Simulation summary

| Crystal | Symmetry | Case | Method | Remark | Result |
|---|---|---|---|---|---|
| InAlP2 | P-4m2 | Ca on Al's site | r2SCAN meta-GGA | - | number of unpaired electrons (q = 0) 1; number of unpaired electrons (q = -1) 0.0 |
| amorphous In-Ga-Zn oxide (In:Ga:Zn = 2:3:1) | - | O atom (bonded to 2 In and 2 Ga; 3.27 Å from the defect) at an O vacancy (charge 0; the missing O was bonded to 2 In and 2 Ga; nearest metals Ga at 1.6 Å, In at 1.8 Å, In at 2.5 Å, Ga at 2.8 Å and Zn at 2.9 Å) | r2SCAN meta-GGA | such values missed their lab check; a learned potential made the glass | C_Q(¹⁷O) 3.09 MHz; quadrupole asymmetry parameter η 0.47 |